r2SCAN+rVV10 predicts that a neutral manganese-on-gallium antisite defect in hexagonal Mn4ZnGaC2 (space group P-6m2, hexagonal) (vs. pure elements, 32 atoms/cell) has a defect formation energy of 0.60 eV. HSE06 predicts that a neutral potassium interstitial in orthorhombic Rb4KF5 (space group Immm, orthorhombic) (vs. pure elements, 30 atoms/cell) (remark: doubtful: it includes the strain energy of another functional's geometry) has a defect formation energy of 3.63 eV. r²SCAN gives a neutral nitrogen vacancy defect (site 3 of 4) in tetragonal Zr8CN7 (space group P4/mmm, tetragonal) (vs. pure elements, 32 atoms/cell) a defect formation energy of 3.73 eV. SevenNet-0 (machine-learned potential) predicts that a neutral antimony vacancy defect in tetragonal Ga4PAs2Sb (space group P-4m2, tetragonal) (vs. pure elements, 32 atoms/cell) has a defect formation energy of 1.84 eV. LDA gives a neutral strontium vacancy defect (site 2 of 2) in rhombohedral Sr2TlInI6 (space group R3, rhombohedral) (vs. pure elements, 30 atoms/cell) (remark: doubtful: it includes the strain energy of another functional's geometry) a defect formation energy of 5.13 eV. GGA-PBEsol predicts that a neutral gold-on-gallium antisite defect (5-fold site) in tetragonal Ba2AuGa3Ge4 (space group P-4m2, tetragonal) (vs. pure elements, 40 atoms/cell) has a defect formation energy of -0.57 eV. r²SCAN gives a neutral silicon vacancy defect in orthorhombic LaNi4Si (space group Cmmm, orthorhombic) (vs. pure elements, 36 atoms/cell) a defect formation energy of 3.23 eV. r²SCAN gives a neutral lithium-on-manganese antisite defect in trigonal LiZrMn2Se6 (space group P-3m1, trigonal) (vs. pure elements, 30 atoms/cell) (remark: doubtful: it includes the strain energy of another functional's geometry) a defect formation energy of 0.67 eV. r²SCAN predicts that a neutral Ca vacancy (9-fold site) in Ca3Pt2Ge3 (space group P21/m) (32-atom cell, from the pure elements) has a defect formation energy of 2.94 eV. GGA-PBEsol predicts that a neutral iron vacancy defect (next to 4 Fe, 7 Ni and 1 Pt) in orthorhombic Fe6PtNi5 (space group Cmmm, orthorhombic) (vs. pure elements, 36 atoms/cell) has a defect formation energy of 2.00 eV. r2SCAN+D3(BJ) gives neutral interstitial oxygen in rhombohedral TiTa5C3 (space group R3, rhombohedral) (vs. pure elements, 36 atoms/cell) a defect formation energy of -3.27 eV. LDA gives a neutral Ag interstitial in Au3Ag2 (space group I4/mmm) (25-atom cell, Ag-rich) (remark: doubtful: it includes the strain energy of another functional's geometry) a defect formation energy of 2.34 eV. GGA-PBEsol predicts that a neutral yttrium-on-gallium antisite defect in trigonal Y3CuGa2Al3 (space group P31m, trigonal) (vs. pure elements, 27 atoms/cell) has a defect formation energy of 3.55 eV. GGA-PBEsol gives a neutral nickel vacancy defect (next to 4 Si) in trigonal PtNi3Si5 (space group P3m1, trigonal) (vs. pure elements, 36 atoms/cell) a defect formation energy of 0.61 eV. MACE-MPA-0 (machine-learned potential) predicts that a neutral O vacancy (site 4 of 9) in BaPb2Ti3O9 (space group Pm) (30-atom cell, from the pure elements) has a defect formation energy of 5.37 eV. AM05 gives a neutral iodine vacancy defect (6-fold site) in tetragonal CsLiI2 (space group P4/nmm, tetragonal) (vs. pure elements, 64 atoms/cell) (remark: doubtful: it includes the strain energy of another functional's geometry) a defect formation energy of 4.12 eV.